Computed values

| Formula | Symmetry | System | experiment | Theory | Remark | Result |
|---|---|---|---|---|---|---|
| orthorhombic Au4 In1 Y1 | Cmmm, No. 65 | constrained to the YZn4In lattice | - | DFT (PBEsol) | - | theoretical band gap 0.00 eV |
| cubic O6 Pb3 W1 | Fm-3m, No. 225 | - | - | DFT (LDA) | - | volume 15.3 Å³/atom |
| monoclinic Al2 Au1 Pd1 | C2/m, No. 12 | - | - | hybrid DFT (HSE06) | doubtful: it includes the strain energy of another functional's geometry | formation energy -0.67 eV/atom |
| C9H11NO3 | P1 | - | - | DFT (LDA) | doubtful: it includes the strain energy of another functional's geometry | formation energy -0.39 eV/atom |
| Ti3Mo3CN5 | P3m1 | - | - | DFT (r2SCAN) | - | density of states within about 0.4 eV of the Fermi level 0.481 states/eV per atom |
| ZrWN2 | P-6 | -1% biaxial strain in the (0001) plane | - | DFT (PBEsol) | - | density of states within about 0.4 eV of the Fermi level 0.168 states/eV per atom; energy relative to the unstrained cell 4.691 meV/atom; mean in-plane stress, positive in tension -6.287 GPa |
| cubic nickel disilicide | Fm-3m, No. 225 | - | a = 5.4 Å (C1), density 4.89 g/cm³ (cubic) | DFT (r2SCAN) | - | lattice constant a 5.383 Å; density 4.891 g/cm³; mean distance to the nearest neighbour 2.331 Å; shortest distance from Ni to its first shell of neighbours 2.331 Å; longest distance from Ni to its first shell of neighbours 2.331 Å |
| tetragonal B1 Mn1 W1 | P4/mbm, No. 127 | - | - | DFT (r2SCAN) | - | theoretical band gap 0.00 eV |
| cubic Ge1 Hf5 N8 | F-43m, No. 216 | - | - | PET-OMAD-S (machine-learned potential) | - | lowest optical phonon at the zone centre (negative if imaginary) 66.37 cm⁻¹ |
| rhombohedral Bi2 Ge3 Te6 | R3m, No. 160 | - | - | r2SCAN+rVV10 | - | density of states within about 0.4 eV of the Fermi level 0.249 states/eV per atom |
| trigonal Nb2 Re2 S5 Te3 | P3m1, No. 156 | under biaxial strain of -2% in the (0001) plane | - | rev-vdW-DF2 | - | volume 19.9 Å³/atom |
| cubic Fe13 Ge3 | Pm-3m, No. 221 | +0.75% [110] uniaxial strain | - | DFT (r2SCAN) | - | theoretical band gap 0.00 eV |